scalar-relativistic Hartree-Fock run on free pair of neutral osmium and thallium atoms, lowest electronic state found, relative to the separate atoms (remark: not checked against measurements; lacks spin-orbit coupling, which matters here) finished: pair interaction energy at an interatomic distance of 1.2 Å = 150.3 eV, pair interaction energy at an interatomic distance of 1.3 Å = 100.2 eV, pair interaction energy at an interatomic distance of 1.4 Å = 67.59 eV, pair interaction energy at an interatomic distance of 1.5 Å = 46.14 eV, pair interaction energy at an interatomic distance of 1.6 Å = 31.33 eV, pair interaction energy at an interatomic distance of 1.8 Å = 13.96 eV
scalar-relativistic CCSD(T) run on free pair of neutral lanthanum and rhenium atoms, lowest electronic state found, relative to the separate atoms (remark: not checked against measurements; less sure, as one determinant describes the pair poorly) finished: pair interaction energy at an interatomic distance of 1 Å = 316.3 eV
scalar-relativistic MP2 run on free pair of neutral lutetium and rhenium atoms, lowest electronic state found, relative to the separate atoms (remark: not checked against measurements; lacks spin-orbit coupling, which matters here; far from CCSD(T), as second order isn't enough) finished: pair interaction energy at an interatomic distance of 1.5 Å = 17.21 eV, pair interaction energy at an interatomic distance of 1.6 Å = 8.948 eV, pair interaction energy at an interatomic distance of 1.8 Å = 1.908 eV
scalar-relativistic Hartree-Fock run on free pair of neutral tantalum and mercury atoms, lowest electronic state found, relative to the separate atoms (remark: not checked against measurements; lacks spin-orbit coupling, which matters here) finished: pair interaction energy at an interatomic distance of 2 Å = 6.497 eV, pair interaction energy at an interatomic distance of 2.2 Å = 3.146 eV, pair interaction energy at an interatomic distance of 2.4 Å = 1.490 eV, pair interaction energy at an interatomic distance of 2.6 Å = 0.720 eV, pair interaction energy at an interatomic distance of 2.8 Å = 0.379 eV
scalar-relativistic MP2 run on free pair of neutral rhenium and iridium atoms, lowest electronic state found, relative to the separate atoms (remark: not checked against measurements) finished: pair interaction energy at an interatomic distance of 0.45 Å = 7594.8 eV, pair interaction energy at an interatomic distance of 0.5 Å = 5336.1 eV
scalar-relativistic LDA run on free pair of neutral lutetium atoms, lowest electronic state found, relative to the separate atoms (remark: not checked against measurements) finished: pair interaction energy at an interatomic distance of 2.6 Å = -1.596 eV